DFT results

triclinic C8H12Cl4N4O2V2 in P-1 (at 1 GPa) was studied in r²SCAN+rVV10, where its net moment equals 0.06 μB per atom.

cubic CoFeTaTi in F-43m (-1% biaxial strain in the (001) plane) was studied in LDA (VWN), where its net moment equals 0.27 μB per atom.

cubic AlFe4Hf in F-43m (spins up-up-down-down) was studied in vdW-DF2, where its net moment equals 0.00 μB per atom.

Within OFR2, NbCu7 in Fm-3m is found to have a net moment of 0.21 μB per atom.

MgFeF6 in R-3 was studied in optPBE-vdW, where its net moment equals 0.25 μB per atom.

Within DFT (LDA), Fe3Pt in Pm-3n (spins 120° order) is found to have a net moment of 0.00 μB per atom. In the lab, Fe3Pt (Cu3Au (L1_2) type, ordered, Pm-3m) shows a saturation moment per atom of 2.2 μB (extrapolated to 0 K, magnetization).

Within DFT-PBEsol, tetragonal CaMnO2 in P4/mmm (spins 90° spiral) is found to have a net moment of 0.00 μB per atom.

trigonal BiCo2O6 in P-31m was studied in DFT-PBEsol, where its net moment equals 0.18 μB per atom.

Within DFT-PBEsol, hexagonal Fe2Mo in P63/mmc (+1.5% biaxial strain in the (11-20) plane, other dimensions held) (remark: doubtful) is found to have a net moment of 0.40 μB per atom.

Within MS-PBEl, tetragonal CoFePd6 in P4/mmm (at 10 GPa) is found to have a net moment of 0.91 μB per atom.

Within AM05, CoNi2Al in P4/mmm is found to have a net moment of 0.41 μB per atom.

Co3Ni3Pt2 in Pmmm was studied in hybrid DFT (HSE06), where its net moment equals 1.20 μB per atom.